Simulation summary

Calculations on CaZr(BO3)2 (R-3) with r2SCAN+rVV10 yield a formation energy of -3.21 eV/atom. With HSE06+D3, we obtain for Ba₁₂Ga₃O₅ (Ia-3d) a formation energy of -1.42 eV/atom. Calculations on MgZn₄Se₅ (P3m1) with r2SCAN yield a formation energy of -0.96 eV/atom. Calculations on Gd2ZrO5 (C2/c) with HSE06 yield a formation energy of -3.54 eV/atom. Calculations on MoPt₃Si₄ (Pnma) with PBEsol yield a formation energy of -0.71 eV/atom. With r2SCAN, we obtain for Ca₃PdCu (P2₁/m) a formation energy of -0.35 eV/atom. With PBEsol, we obtain for Nb11Ga4 (P2/m) a formation energy of -0.24 eV/atom. Calculations on Sc2GeTe4 (C2/m) with HSE06 yield a formation energy of -1.01 eV/atom. With r2SCAN+rVV10, we obtain for Bi₈SnGe₇Se₂₀ (P3m1) a formation energy of -0.33 eV/atom. Calculations on Ac₂SnTe (I4₁/amd) with r2SCAN yield a formation energy of -1.41 eV/atom. Calculations on La₄YTe₇ (C2/m) with r2SCAN+rVV10 yield a formation energy of -1.81 eV/atom. Calculations on Sr₂HgIn₃ (P3m1) with r2SCAN yield a formation energy of -0.58 eV/atom. Calculations on Al₂SbAs (P-4m2) with HSEsol yield a formation energy of -0.40 eV/atom. Calculations on HfAu₂ (I4/mmm) with PBEsol yield a formation energy of -0.61 eV/atom. Calculations on WRh₃₁ (Pm-3m) with r2SCAN yield a formation energy of -0.03 eV/atom. With r2SCAN, we obtain for ThScGe₄ (Amm2) a formation energy of -0.60 eV/atom. With optB86b-vdW, we obtain for half-Heusler TiPtSn a formation energy of -0.82 eV/atom. With r2SCAN, we obtain for ZrSb2 (Pnnm) a formation energy of -0.64 eV/atom. With r2SCANh, we obtain for Be₈GaSn₇As₁₆ (I-4) a formation energy of -0.26 eV/atom. Calculations on Ca₂₄Hf₃NbO₃₂ (P4/mmm) with r2SCAN yield a formation energy of -3.30 eV/atom. With r2SCAN, we obtain for PdCu4 (P42/m) a formation energy of -0.07 eV/atom. Calculations on In₃WO₇ (Cmcm) with r2SCAN yield a formation energy of -1.89 eV/atom. Calculations on ScIn₁₅Sb₁₆ (Cm) with r2SCAN+rVV10 yield a formation energy of -0.21 eV/atom. With r2SCAN+U, we obtain for Mn₁₇Fe₁₃O₄₀ (P-1) a formation energy of -1.90 eV/atom.